Relaxed structures from a DFT study of interstitial Na at the Te core of the Frank partial of interstitial type in CdTe (F-43m)

They can include metastable forms and reference structures, such as a clean host or a free molecule. Learned potentials proposed many of the starting structures, and made any amorphous part.

The defect in the dipole's cell (Cd312NaTe312, charge -1), relaxed in r2SCAN:
625
Lattice="24.1519 -24.6526 0.0031 23.9229 24.6526 -0.1369 0 0 18.5481" pbc="T T T"
Cd 41.637 2.272 -0.103
Te 25.313 3.312 -0.051
Te 33.545 3.313 -0.063
Cd 28.034 4.229 -0.052
Cd 35.857 5.04 -0.061
Te 19.85 7.144 -0.055
Te 28.053 7.086 -0.089
Cd 22.574 8.012 -0.071
Cd 30.727 8.101 -0.107
Te 22.668 10.865 -0.088
Cd 25.361 11.79 -0.102
Cd 17.395 12.172 -0.065
Cd 28.077 15.627 -0.124
Cd 25.511 -22.227 -0.006
Cd 30.614 -14.749 -0.041
Te 14.697 -12.542 0.001
Te 30.623 -11.928 -0.045
Te 22.638 -11.824 -0.026
Cd 17.254 -11.253 -0.007
Cd 25.31 -10.849 -0.033
Te 9.505 -9.498 0.001
Te 33.352 -8.463 -0.047
Te 17.354 -8.402 0.002
Cd 12.047 -8.177 0.033
Te 25.341 -8.007 -0.03
Cd 36.137 -7.951 -0.016
Cd 19.936 -7.165 -0.018
Cd 28.047 -7.108 -0.034
Cd 6.767 -5.089 0.03
Te 36.08 -5.066 0.023
Te 19.955 -4.302 -0.009
Te 28.099 -4.256 -0.027
Cd 30.843 -3.43 -0.021
Cd 22.634 -3.303 -0.021
Cd 4.077 -1.378 0.01
Te 30.857 -0.542 0.009
Te 22.607 -0.447 -0.028
Cd 33.585 0.347 -0.012
Cd 17.075 0.401 -0.017
Cd 25.331 0.461 -0.023
Te 4.005 1.443 -0.001
Te 17.008 3.352 0.01
Cd 19.746 4.266 -0.035
Te 11.839 8.54 0.002
Cd 14.677 8.753 -0.004
Te 14.62 11.632 -0.035
Te 12.175 -5.336 0.066
Te 6.752 -2.267 0.063
Cd 11.819 5.775 0.325
Na 11.584 0.154 0.471
Cd 37.728 1.981 1.086
Cd 40.496 -1.377 2.011
Te 43.117 -2.34 2.113
Te 8.244 1.554 2.125
Cd 45.493 2.395 2.122
Cd 24.124 23.224 2.144
Te 40.238 -5.799 2.183
Cd 42.989 -5.147 2.169
Te 40.338 1.407 2.211
Cd 5.5 2.386 2.224
Te 12.806 3.951 2.179
Cd 32.137 4.273 2.25
Te 37.397 4.516 2.24
Cd 39.96 5.758 2.154
Te 23.983 7.081 2.23
Te 32.109 7.175 2.211
Cd 26.682 8.017 2.229
Cd 34.567 8.668 2.16
Te 26.737 10.868 2.21
Te 34.693 11.514 2.182
Cd 21.35 11.851 2.235
Cd 29.401 11.887 2.201
Te 21.401 14.693 2.204
Te 29.46 14.742 2.19
Cd 24.089 15.594 2.197
Cd 32.048 15.943 2.193
Cd 16.086 16.037 2.218
Te 24.097 18.428 2.169
Cd 26.747 19.412 2.175
Te 24.2 -23.26 2.254
Te 21.395 -19.443 2.291
Cd 24.021 -18.421 2.281
Te 16.015 -16.076 2.311
Te 31.921 -15.692 2.27
Te 23.969 -15.594 2.287
Cd 18.611 -14.91 2.296
Cd 26.632 -14.633 2.282
Te 34.68 -12.264 2.272
Te 18.659 -12.075 2.301
Cd 13.299 -11.786 2.322
Te 26.637 -11.802 2.286
Cd 21.27 -10.927 2.293
Cd 29.344 -10.934 2.287
Te 37.431 -9.036 2.296
Te 13.441 -8.945 2.348
Te 21.311 -8.079 2.297
Te 29.361 -8.095 2.287
Cd 15.941 -7.538 2.295
Cd 32.117 -7.368 2.287
Cd 23.983 -7.08 2.29
Te 8.226 -5.876 2.317
Te 15.982 -4.667 2.275
Te 32.137 -4.495 2.298
Te 24.024 -4.23 2.289
Cd 18.552 -3.386 2.307
Cd 26.733 -3.314 2.292
Te 2.838 -2.406 2.317
Cd 8.141 -1.263 2.303
Cd 13.956 -1.301 2.325
Te 18.495 -0.503 2.304
Te 26.746 -0.46 2.292
Cd 29.474 0.434 2.323
Cd 21.202 0.484 2.288
Te 21.172 3.342 2.278
Te 29.438 3.299 2.269
Cd 23.907 4.229 2.269
Cd 15.579 4.559 2.28
Te 5.052 5.192 2.259
Cd 7.668 6.163 2.301
Te 15.797 7.472 2.305
Cd 18.546 8.188 2.281
Cd 10.539 9.581 2.326
Te 18.626 11.057 2.252
Cd 13.352 12.74 2.301
Cd 10.799 -4.634 2.422
Cd 34.92 -3.827 2.36
Te 34.884 -0.885 2.351
Te 10.971 -1.791 2.713
Cd 37.07 0.019 3.991
Te 39.047 -2.051 4.336
Cd 44.388 -1.416 4.442
Te 3.99 1.444 4.443
Cd 11.794 5.452 4.369
Cd 25.496 -22.232 4.52
Cd 38.906 -4.84 4.503
Te 44.287 1.392 4.451
Te 41.39 5.072 4.48
Te 35.965 7.904 4.481
Cd 30.728 8.097 4.531
Te 11.804 8.379 4.505
Cd 38.496 9.257 4.495
Te 22.697 10.877 4.544
Te 30.766 10.97 4.519
Cd 25.383 11.801 4.529
Cd 33.301 12.297 4.506
Te 25.43 14.645 4.511
Te 17.368 15.008 4.536
Cd 28.09 15.634 4.507
Cd 20.109 15.706 4.519
Te 20.126 18.529 4.488
Te 28.092 18.472 4.485
Cd 22.806 19.416 4.489
Te 22.864 22.245 4.462
Te 25.302 -19.409 4.593
Cd 20.079 -18.525 4.614
Cd 27.947 -18.443 4.587
Te 20.009 -15.712 4.617
Te 27.936 -15.62 4.588
Cd 30.633 -14.767 4.611
Cd 22.64 -14.655 4.607
Te 14.7 -12.554 4.637
Te 30.629 -11.941 4.603
Te 22.635 -11.821 4.614
Cd 17.251 -11.251 4.609
Cd 33.401 -11.331 4.642
Cd 25.309 -10.849 4.607
Te 33.352 -8.475 4.612
Te 17.345 -8.401 4.599
Te 25.338 -8.007 4.611
Cd 36.134 -7.949 4.62
Cd 19.931 -7.175 4.616
Cd 28.046 -7.107 4.609
Cd 6.782 -5.099 4.61
Te 19.967 -4.313 4.602
Te 28.097 -4.255 4.614
Cd 30.842 -3.429 4.615
Cd 22.641 -3.301 4.603
Te 6.824 -2.276 4.58
Cd 4.155 -1.367 4.6
Te 30.853 -0.541 4.649
Te 22.627 -0.446 4.595
Cd 33.581 0.349 4.632
Cd 25.345 0.465 4.606
Cd 41.634 2.272 4.559
Te 25.317 3.317 4.59
Te 33.543 3.314 4.574
Te 17 3.38 4.562
Cd 28.038 4.231 4.587
Cd 19.734 4.287 4.588
Cd 35.852 5.049 4.579
Te 8.975 5.172 4.56
Te 28.054 7.088 4.551
Te 19.916 7.164 4.572
Cd 22.625 8.02 4.55
Te 14.595 11.598 4.604
Cd 17.361 12.167 4.564
Te 9.502 -9.518 4.652
Cd 12.046 -8.206 4.682
Te 36.08 -5.064 4.663
Cd 14.702 -4.006 4.734
Cd 17.165 0.47 4.659
Cd 9.182 2.379 4.724
Cd 14.622 8.685 4.696
Te 12.173 -5.38 4.755
Te 14.685 -1.127 4.912
Cd 11.689 -0.851 5.314
Te 11.85 1.941 5.606
Cd 37.714 1.988 5.665
Cd 40.484 -1.378 6.654
Cd 45.562 2.386 6.748
Te 40.225 -5.813 6.821
Cd 42.974 -5.153 6.808
Te 43.104 -2.344 6.756
Te 7.574 1.346 6.752
Te 13.181 5.497 6.774
Cd 39.95 5.761 6.791
Cd 34.565 8.661 6.807
Te 34.69 11.504 6.827
Cd 29.395 11.87 6.841
Te 29.435 14.719 6.83
Te 21.442 14.765 6.84
Cd 24.134 15.636 6.831
Cd 32.014 15.917 6.832
Te 24.131 18.463 6.805
Cd 26.787 19.438 6.805
Cd 24.154 23.244 6.761
Te 24.28 -23.236 6.869
Te 21.399 -19.451 6.926
Te 29.22 -19.387 6.906
Cd 24.019 -18.423 6.911
Te 31.966 -15.723 6.898
Te 23.973 -15.596 6.92
Cd 18.602 -14.898 6.93
Cd 26.642 -14.645 6.91
Te 34.689 -12.454 6.911
Te 18.644 -12.062 6.935
Te 26.637 -11.809 6.92
Cd 21.26 -10.926 6.932
Cd 29.343 -10.938 6.923
Te 37.41 -9.057 6.931
Te 21.302 -8.076 6.936
Te 29.365 -8.096 6.924
Cd 32.117 -7.348 6.926
Cd 23.975 -7.075 6.927
Te 32.143 -4.479 6.936
Te 24.012 -4.224 6.929
Cd 18.621 -3.372 6.933
Cd 26.723 -3.311 6.93
Te 2.876 -2.38 6.906
Te 18.581 -0.499 6.945
Te 26.737 -0.457 6.935
Cd 21.258 0.498 6.923
Te 40.303 1.404 6.851
Cd 5.015 2.463 6.855
Te 29.437 3.299 6.91
Te 21.17 3.353 6.903
Cd 23.9 4.24 6.904
Cd 32.137 4.271 6.89
Te 37.393 4.503 6.874
Cd 15.802 4.616 6.895
Cd 7.767 6.132 6.913
Te 23.983 7.089 6.883
Te 32.106 7.173 6.853
Te 16.083 7.663 6.928
Cd 26.681 8.014 6.872
Cd 18.766 8.376 6.907
Te 26.731 10.864 6.853
Te 18.716 11.213 6.883
Cd 21.443 11.938 6.866
Cd 13.324 12.723 6.921
Cd 16.065 16.019 6.856
Te 16.009 -16.074 6.954
Cd 13.301 -11.814 6.964
Te 13.448 -8.982 6.993
Cd 15.985 -7.666 6.965
Te 8.128 -5.921 6.954
Te 16.143 -4.819 6.987
Cd 10.665 -4.631 7.036
Cd 34.929 -3.81 6.998
Cd 8.094 -1.424 6.958
Te 34.913 -0.866 6.989
Cd 29.465 0.433 6.962
Cd 10.668 9.314 6.964
Te 10.715 -1.938 7.628
Te 11.713 1.774 8.368
Cd 37.073 0.032 8.679
Te 14.595 -0.968 8.842
Cd 9.005 2.337 8.91
Te 39.044 -2.055 8.983
Cd 11.841 4.679 9.03
Cd 38.906 -4.843 9.144
Cd 44.405 -1.417 9.069
Te 44.303 1.392 9.062
Te 41.392 5.073 9.111
Te 35.968 7.893 9.123
Cd 14.527 8.66 9.131
Cd 38.494 9.255 9.143
Cd 33.301 12.31 9.147
Te 20.127 18.529 9.123
Te 28.073 18.461 9.135
Cd 22.807 19.421 9.118
Te 22.885 22.252 9.079
Cd 25.426 -22.223 9.239
Te 25.29 -19.399 9.236
Cd 20.079 -18.521 9.243
Cd 27.935 -18.431 9.223
Te 20.007 -15.708 9.247
Te 27.938 -15.61 9.23
Cd 30.65 -14.792 9.211
Cd 22.641 -14.658 9.238
Te 30.636 -11.959 9.228
Te 22.634 -11.823 9.246
Cd 33.413 -11.354 9.202
Cd 25.307 -10.85 9.235
Te 33.352 -8.493 9.231
Te 25.336 -8.007 9.243
Cd 28.042 -7.105 9.238
Te 28.096 -4.253 9.247
Cd 14.682 -3.797 9.187
Te 3.9 1.437 9.221
Cd 41.65 2.275 9.165
Te 25.312 3.319 9.226
Te 33.543 3.311 9.214
Te 17.01 3.356 9.214
Cd 28.033 4.233 9.225
Cd 19.725 4.282 9.215
Cd 35.858 5.034 9.219
Te 9.007 5.145 9.205
Te 28.054 7.09 9.195
Te 19.93 7.161 9.226
Cd 22.635 8.019 9.22
Cd 30.728 8.1 9.173
Te 22.698 10.876 9.187
Te 30.769 10.973 9.161
Te 14.577 11.577 9.225
Cd 25.384 11.797 9.177
Cd 17.34 12.154 9.198
Te 25.423 14.64 9.155
Te 17.361 15 9.176
Cd 28.081 15.626 9.152
Cd 20.101 15.705 9.158
Te 14.695 -12.556 9.293
Cd 17.259 -11.285 9.276
Te 9.514 -9.507 9.281
Te 17.372 -8.439 9.293
Cd 12.064 -8.187 9.318
Cd 36.131 -7.954 9.255
Cd 19.937 -7.164 9.26
Te 12.23 -5.374 9.317
Cd 6.763 -5.115 9.29
Te 36.079 -5.069 9.298
Te 19.969 -4.303 9.272
Cd 30.84 -3.429 9.254
Cd 22.642 -3.299 9.256
Te 6.7 -2.303 9.273
Cd 4.055 -1.377 9.265
Te 30.853 -0.541 9.285
Te 22.625 -0.443 9.257
Cd 33.581 0.346 9.264
Cd 17.064 0.372 9.251
Cd 25.342 0.468 9.257
Te 11.772 8.141 9.257
Cd 37.741 1.974 10.375
Cd 40.502 -1.377 11.286
Cd 42.988 -5.146 11.446
Te 43.125 -2.339 11.391
Cd 13.637 -0.999 11.357
Te 7.892 1.504 11.386
Cd 45.483 2.394 11.403
Cd 39.965 5.754 11.432
Cd 34.565 8.671 11.44
Cd 10.621 9.475 11.401
Te 24.094 18.434 11.443
Cd 26.745 19.412 11.445
Cd 24.111 23.23 11.42
Te 24.19 -23.254 11.544
Te 29.218 -19.404 11.539
Te 31.959 -15.715 11.533
Cd 26.632 -14.633 11.54
Te 34.685 -12.349 11.549
Cd 29.346 -10.936 11.534
Cd 32.117 -7.373 11.55
Te 40.238 -5.805 11.46
Te 16.016 -4.702 11.548
Cd 8.023 -1.28 11.519
Te 40.359 1.408 11.484
Cd 5.241 2.437 11.487
Te 21.161 3.348 11.54
Te 29.437 3.301 11.546
Te 12.926 4.037 11.548
Cd 23.896 4.229 11.545
Cd 32.136 4.274 11.527
Te 37.402 4.513 11.518
Cd 15.674 4.606 11.473
Cd 7.74 6.136 11.494
Te 23.989 7.081 11.543
Te 32.109 7.177 11.492
Te 15.825 7.51 11.499
Cd 26.686 8.018 11.519
Cd 18.564 8.213 11.508
Te 26.74 10.869 11.496
Te 18.632 11.077 11.509
Te 34.692 11.516 11.467
Cd 21.356 11.862 11.493
Cd 29.403 11.89 11.48
Cd 13.339 12.731 11.528
Te 21.401 14.702 11.474
Te 29.463 14.745 11.467
Cd 24.088 15.6 11.466
Cd 16.078 16.03 11.491
Cd 32.048 15.958 11.459
Te 21.386 -19.442 11.565
Cd 24.01 -18.418 11.553
Te 16.018 -16.081 11.593
Te 23.967 -15.592 11.559
Cd 18.615 -14.916 11.577
Te 18.662 -12.082 11.591
Cd 13.297 -11.782 11.613
Te 26.636 -11.801 11.554
Cd 21.27 -10.927 11.569
Te 37.423 -9.046 11.568
Te 13.442 -8.946 11.648
Te 21.311 -8.079 11.576
Te 29.36 -8.096 11.554
Cd 15.95 -7.556 11.573
Cd 23.982 -7.079 11.565
Te 8.232 -5.864 11.583
Cd 10.807 -4.581 11.609
Te 32.135 -4.499 11.569
Te 24.024 -4.228 11.57
Cd 34.918 -3.833 11.633
Cd 18.556 -3.383 11.583
Cd 26.732 -3.312 11.568
Te 2.824 -2.406 11.583
Te 34.879 -0.891 11.626
Te 18.504 -0.501 11.58
Te 26.744 -0.457 11.575
Cd 29.471 0.437 11.6
Cd 21.201 0.49 11.564
Te 10.851 -1.742 11.728
Cd 37.066 0.015 13.261
Te 39.047 -2.051 13.608
Cd 11.796 5.609 13.553
Cd 44.396 -1.418 13.722
Te 44.301 1.391 13.744
Te 22.873 22.244 13.749
Cd 25.45 -22.232 13.837
Cd 27.932 -18.426 13.845
Cd 30.621 -14.751 13.81
Cd 38.906 -4.839 13.776
Te 3.933 1.431 13.787
Cd 41.646 2.267 13.839
Cd 8.964 2.423 13.783
Te 33.546 3.315 13.848
Te 16.988 3.379 13.833
Te 41.395 5.067 13.759
Te 8.998 5.214 13.848
Te 19.855 7.145 13.844
Te 28.056 7.088 13.839
Te 35.969 7.907 13.757
Cd 22.577 8.012 13.841
Cd 30.729 8.104 13.811
Te 11.832 8.413 13.811
Cd 14.65 8.73 13.805
Cd 38.499 9.261 13.774
Te 22.671 10.866 13.816
Te 30.769 10.978 13.799
Cd 25.363 11.792 13.806
Cd 17.375 12.16 13.826
Cd 33.299 12.321 13.784
Te 25.418 14.637 13.783
Te 17.368 14.999 13.812
Cd 28.079 15.63 13.778
Cd 20.11 15.701 13.794
Te 20.127 18.523 13.764
Te 28.087 18.47 13.759
Cd 22.808 19.414 13.768
Te 25.294 -19.406 13.867
Cd 20.081 -18.527 13.895
Te 20.013 -15.715 13.898
Te 27.927 -15.607 13.861
Cd 22.644 -14.656 13.881
Te 14.705 -12.549 13.923
Te 30.625 -11.93 13.862
Te 22.637 -11.822 13.889
Cd 33.399 -11.334 13.872
Cd 17.255 -11.243 13.896
Cd 25.31 -10.85 13.875
Te 9.504 -9.489 13.926
Te 33.354 -8.479 13.876
Te 17.346 -8.394 13.894
Cd 12.03 -8.128 13.946
Te 25.34 -8.007 13.884
Cd 36.136 -7.954 13.891
Cd 19.933 -7.172 13.894
Cd 28.046 -7.107 13.875
Cd 6.778 -5.103 13.871
Te 36.081 -5.069 13.937
Te 19.964 -4.309 13.888
Te 28.098 -4.255 13.887
Cd 14.678 -3.911 13.909
Cd 30.841 -3.429 13.884
Cd 22.638 -3.301 13.883
Te 6.792 -2.277 13.862
Cd 4.116 -1.385 13.877
Te 30.852 -0.541 13.923
Te 22.614 -0.446 13.879
Cd 33.579 0.349 13.905
Cd 17.102 0.45 13.892
Cd 25.335 0.463 13.888
Te 25.311 3.314 13.866
Cd 28.032 4.23 13.863
Cd 19.735 4.264 13.859
Cd 35.854 5.051 13.855
Te 14.601 11.612 13.859
Te 12.138 -5.29 14.004
Te 14.576 -1.058 13.955
Te 11.717 1.849 14.143
Cd 11.567 -0.99 14.325
Cd 37.716 1.988 14.929
Cd 40.485 -1.379 15.926
Te 43.104 -2.348 16.031
Cd 45.569 2.383 16.05
Te 40.226 -5.813 16.094
Cd 42.976 -5.156 16.082
Te 7.666 1.417 16.054
Te 40.3 1.402 16.124
Cd 5.048 2.45 16.145
Te 37.396 4.5 16.147
Cd 39.952 5.758 16.067
Cd 7.701 6.201 16.126
Te 32.113 7.177 16.126
Cd 26.66 8.013 16.148
Cd 34.569 8.674 16.078
Cd 10.558 9.398 16.149
Te 26.721 10.864 16.127
Te 34.696 11.52 16.098
Cd 21.358 11.855 16.136
Cd 29.387 11.88 16.114
Te 21.408 14.697 16.112
Te 29.439 14.735 16.102
Cd 24.098 15.597 16.104
Cd 32.017 15.949 16.101
Cd 16.073 16.019 16.129
Te 24.122 18.432 16.08
Cd 26.776 19.42 16.085
Cd 24.163 23.24 16.05
Te 24.29 -23.24 16.201
Te 21.403 -19.455 16.206
Te 29.204 -19.393 16.175
Cd 24.021 -18.424 16.19
Te 16.015 -16.077 16.228
Te 31.906 -15.667 16.162
Te 23.973 -15.597 16.198
Cd 18.606 -14.895 16.209
Cd 26.637 -14.638 16.186
Te 34.691 -12.399 16.18
Te 18.65 -12.059 16.217
Cd 13.298 -11.772 16.231
Te 26.634 -11.806 16.194
Cd 21.267 -10.925 16.207
Cd 29.336 -10.931 16.182
Te 37.417 -9.058 16.206
Te 21.307 -8.076 16.212
Te 29.365 -8.091 16.194
Cd 15.967 -7.597 16.227
Cd 32.116 -7.343 16.185
Cd 23.979 -7.077 16.201
Te 8.134 -5.873 16.234
Te 16.075 -4.737 16.218
Te 32.144 -4.476 16.205
Te 24.013 -4.226 16.206
Cd 18.6 -3.373 16.208
Cd 26.725 -3.316 16.205
Te 2.884 -2.393 16.21
Cd 7.992 -1.396 16.237
Te 18.513 -0.497 16.206
Te 26.736 -0.461 16.21
Cd 29.465 0.431 16.237
Cd 21.213 0.483 16.196
Te 21.157 3.341 16.185
Te 29.438 3.296 16.182
Cd 23.894 4.229 16.181
Cd 32.137 4.273 16.162
Cd 15.92 4.555 16.214
Te 23.957 7.081 16.161
Te 15.798 7.512 16.177
Cd 18.577 8.213 16.164
Te 18.627 11.072 16.153
Cd 13.34 12.723 16.187
Te 13.435 -8.932 16.253
Cd 10.677 -4.609 16.328
Cd 34.93 -3.812 16.269
Te 34.911 -0.868 16.258
Te 13.012 4.867 16.319
Te 10.688 -1.815 16.774
Te 11.876 2.376 16.836
Cd 37.073 0.034 17.94
Cd 8.988 2.666 18.118
Te 39.042 -2.052 18.253
Cd 44.406 -1.422 18.344
Te 14.528 -0.919 18.257
Te 44.289 1.387 18.345
Cd 38.906 -4.84 18.416
Cd 14.623 -3.814 18.443
Te 41.394 5.071 18.387
Te 35.972 7.899 18.39
Cd 38.496 9.267 18.408
Te 30.766 10.976 18.429
Cd 33.298 12.313 18.415
Te 25.416 14.635 18.427
Te 17.377 15.008 18.448
Cd 20.12 15.705 18.431
Te 20.132 18.526 18.395
Te 28.084 18.467 18.413
Cd 22.813 19.414 18.391
Te 22.885 22.242 18.359
Te 25.301 -19.405 18.51
Cd 20.081 -18.523 18.52
Cd 27.941 -18.434 18.507
Te 20.01 -15.71 18.522
Te 27.926 -15.614 18.51
Cd 22.643 -14.658 18.516
Cd 33.391 -11.313 18.472
Te 9.015 5.376 18.485
